| Compound | System | Functional | Remark | Result |
|---|---|---|---|---|
| dried amorphous SiO2, with strained, exposed Si and 1.4 free OH per nm² | C atom (bonded to 2 H, C and N; one of 2 alike) of intact adsorbed SiMe3(NEt2), coverage 0.69 per nm² | r²SCAN ΔSCF on r²SCAN+rVV10 geometries | not checked against measurements; one small patch, and a learned potential made the glass; the surface is metastable, as it has a lower form | core-level C 1s binding-energy shift (relative to C bonded to 2 H, N and C in gaseous SiMe3(NEt2)) 0.67 eV; initial-state part of the C 1s shift (relative to C bonded to 2 H, N and C in gaseous SiMe3(NEt2)) 1.53 eV; final-state (screening) part of the C 1s shift (relative to C bonded to 2 H, N and C in gaseous SiMe3(NEt2)) -0.86 eV |
| bare α-Al2O3(0001) | C atom (in CH3Ga; bonded to 3 H and Ga) of reacted GaMe3 (split into CH3Ga (on O) and 2 × CH3 (on Al)), coverage 0.73 per nm² | PBEsol ΔSCF on r²SCAN+rVV10 geometries | not checked against measurements; other products may be lower | C 1s core-electron binding energy shift (ΔCEBE) from C attached to 3 H and one Ga in gaseous Me3Ga -0.47 eV |
| nitrided SiO2 on the polar faces of 4H-SiC | C atom (bonded to 4 Si at 1.72 to 1.85 Å; 7.1 Å from the defect's centre; 1.8 Å into the 4H-SiC from the interface at the Si face (0001) of 4H-SiC) at interstitial H (charge -1; 5.3 Å into the amorphous SiO2 from the interface at the Si face (0001) of 4H-SiC) in a stack | PBEsol ΔSCF on HSE06 geometries | atoms' shifts narrowly missed their lab check; one small model of the interface; atoms move off their sites | C 1s BE shift (reference: mean peak position inside defect-free 4H-SiC) -1.46 eV; C 1s ΔBE (initial-state part, ref. mean BE inside 4H-SiC without the defect) -1.65 eV; final-state shift ΔE_final(C 1s) vs. the mean line inside defect-free 4H-SiC 0.19 eV |
| Ru(0001), with a quarter layer of O in hcp hollows (2×2) | C atom (in C2H5; bonded to 2 H and C, and to Ru of the surface) of reacted GaEt3 (split into C4H10Ga (on Ru) and C2H5 (on Ru)), coverage 0.99 per nm² | PBEsol ΔSCF on r²SCAN+rVV10 geometries | not checked against measurements; other products may be lower | core-level C 1s binding-energy shift (relative to C bonded to 2 H, C and Ga in gaseous GaEt3, after adding the adsorbate-free surface's work function) -1.41 eV |
| silicon (100) surface (2×1) whose dimers each carry one hydrogen atom and one OH group, with all the groups on the same side of the row | C atom (bonded to 3 H and In; one of 3 alike) of intact adsorbed InMe3, surface coverage 0.85 nm⁻² | r²SCAN ΔSCF on r²SCAN+rVV10 geometries | not checked against measurements | EB(C 1s) − EB(C 1s, C bonded to 3 H and In in gas-phase InMe3) -1.84 eV; initial-state part of the C 1s shift (relative to C bonded to 3 H and In in gaseous InMe3) -0.43 eV; final-state (screening) part of the C 1s shift (relative to C bonded to 3 H and In in gaseous InMe3) -1.41 eV |
| 4H-silicon carbide | vacancy–H defect pair (V_C–H_i), 4H polytype, charge +3, on the C site with 4 Si at 1.89 Å, atom: C with 4 Si at 1.82 to 1.94 Å, 3.1 Å from the defect | r²SCAN ΔSCF | such values missed their lab check | C 1s XPS chemical shift vs. the equivalent site in the defect-free crystal 1.45 eV; C 1s XPS chemical shift vs. the mean of all carbon sites in the defect-free crystal 1.48 eV; initial-state term of ΔEB(C 1s) (defective minus perfect crystal, same site) 1.55 eV; core-hole screening component of the carbon 1s XPS chemical shift vs. the same crystallographic site in the defect-free crystal -0.10 eV |
| AlN(10-10) with one NH2 on each surface Al atom and one H on each surface N atom | C atom (in CH3Al; bonded to 3 H and Al) of the adsorbed product of the step N-H* + N-AlMe2* → (N)2AlMe* + CH4 (earlier: AlMe3 monomer binds at N-H and loses Me as CH4), surface coverage 1.08 nm⁻² | HSE06 ΔSCF on r²SCAN+rVV10 geometries | not checked against measurements; the product may have lower forms | ΔBE(C 1s) vs. C bonded to 3 H and Al in AlMe3(g) -1.49 eV |
| bare (110)-oriented molybdenum surface | C atom (in CO; bonded to O, and to 3 Mo of the surface) of the adsorbed product of the step Mo(CO)6 → Mo(CO)5* + CO*, surface coverage 0.89 nm⁻² | r²SCAN ΔSCF on r²SCAN+rVV10 geometries | not checked against measurements; the product may have lower forms | C 1s core-level shift (work function of the adsorbate-free surface added) with respect to C bound to O and Mo in gaseous molybdenum hexacarbonyl -4.28 eV; initial-state part of the C 1s shift (relative to C bonded to O and Mo in gaseous hexacarbonylmolybdenum, after adding the adsorbate-free surface's work function) -0.83 eV; final-state (screening) part of the C 1s shift (relative to C bonded to O and Mo in gaseous hexacarbonylmolybdenum, after adding the adsorbate-free surface's work function) -3.45 eV |
| diamond (carbon) | substitutional S impurity, charge +2, atom: C with 3 C at 1.54 Å and 1 S at 1.70 Å, 1.7 Å from the defect | HSE06 ΔSCF on r²SCAN geometries | such values missed their lab check | C 1s XPS chemical shift relative to the defect-free host 2.93 eV |
| bare, unpassivated (110) RuAl | C atom (in C5H5; bonded to H and 2 C, and to Ru of the surface; one of 5 alike) of reacted MgCp2 (split into C5H5Mg (on Al and Ru) and C5H5 (on Ru)), surface coverage 1.00 nm⁻² | PBEsol ΔSCF on r²SCAN+rVV10 geometries | not checked against measurements; other products may be lower | core-level C 1s binding-energy shift (relative to C bonded to H, 2 C and Mg in gaseous MgCp2, after adding the adsorbate-free surface's work function) -0.85 eV |
| bare monoclinic HfO2(-111) | C atom (in C2H3O2; bonded to 2 O and C) of reacted acetic acid (split into C2H3O2 (on Hf) and H (on O)), coverage 0.76 per nm² | HSE06 ΔSCF on r²SCAN+rVV10 geometries | not checked against measurements; other products may be lower; less sure, as electrons probably drifted into a level that the hole pulls down | BE(C 1s) − BE(C 1s, C bonded to 2 O and C in AcOH gas) -1.17 eV |
| hydroxylated (-111) surface of monoclinic ZrO2 with 4.5 bridging OH groups per nm² | C atom (in C11H24HfN3; bonded to 3 H and N; one of 6 alike) of reacted HfCp(NMe2)3 (turned into C11H24HfN3 (with H from the slab, on O)), surface coverage 0.75 nm⁻² | PBEsol ΔSCF on r²SCAN+rVV10 geometries | not checked against measurements; other products may be lower | C 1s binding energy shift vs. C bound to 3 H and N in HfCp(NMe2)3 vapor -0.59 eV |
| bare amorphous InGaZnO4 | C atom (bonded to 3 H and N; one of 6 alike) of intact adsorbed SiH(NMe2)3, coverage 0.86 per nm² | PBEsol ΔSCF on r²SCAN+rVV10 geometries | not checked against measurements; one small patch, and a learned potential made the glass; at best metastable, as a reacted form is lower; a bond of the surface opens | shift in carbon 1s binding energy from that of carbon bonded to 3 H and N in tris(dimethylamino)silane vapour 0.20 eV |
| amorphous Si3N4 surface with 4.3 NH2 and 4.3 NH groups per nm² | C atom (bonded to 3 H and N; one of 8 alike) of intact adsorbed Mo(NMe2)4, surface coverage 0.86 nm⁻² | PBEsol ΔSCF on r²SCAN+rVV10 geometries | not checked against measurements; one small patch, and a learned potential made the glass; the surface is metastable, as it has a lower form; partly dissociated, with a bond stretched by over 18%; a bond of the surface opens | core-level C 1s binding-energy shift (relative to C bonded to 3 H and N in gaseous Mo(NMe2)4) -0.70 eV |
| bare (111)-oriented iridium surface | C atom (bonded to 3 H and C) of intact adsorbed EtSH, surface coverage 0.98 nm⁻² | PBEsol ΔSCF on r²SCAN+rVV10 geometries | not checked against measurements | core-level C 1s binding-energy shift (relative to C bonded to 3 H and C in gaseous EtSH, after adding the adsorbate-free surface's work function) -0.86 eV |
| clean CoSi2(111) surface with Si–Co–Si trilayer termination | C atom (bonded to 3 F and C) of intact adsorbed CF3COOH, surface coverage 0.91 nm⁻² | RPBE ΔSCF on r²SCAN+rVV10 geometries | not checked against measurements; at best metastable, as a reacted form is lower | ΔBE(C 1s) vs. C bonded to 3 F and C in CF3COOH(g) after adding Φ of the adsorbate-free surface -2.00 eV |
| Si0.5Ge0.5(100), with OH on each dimer's Si and H on its Ge, on alternate sides of the row | C atom (in C5H8O2; bonded to H and 2 C) of reacted acetylacetone (enol) (inserted into a surface Ge-Si bond), coverage 0.82 per nm² | HSE06 ΔSCF on r²SCAN+rVV10 geometries | not checked against measurements; one random arrangement of the alloy; other products may be lower | C 1s binding energy shift relative to C bonded to H and 2 C in gas-phase acetylacetone -1.58 eV |
| bare (110)-oriented tungsten surface | C atom (bonded to 3 H and Si; one of 5 alike) of intact adsorbed SiMe3(NHSiMe3), surface coverage 0.88 nm⁻² | r²SCAN ΔSCF on r²SCAN+rVV10 geometries | not checked against measurements; at best metastable, as a reacted form is lower; the hole is probably overscreened in this small cell; a charge-transfer final state, so the main line may lie higher | core-level C 1s binding-energy shift (relative to C bonded to 3 H and Si in gaseous SiMe3(NHSiMe3), after adding the adsorbate-free surface's work function) 0.35 eV; final-state (screening) part of the C 1s shift (relative to C bonded to 3 H and Si in gaseous SiMe3(NHSiMe3), after adding the adsorbate-free surface's work function) -1.36 eV |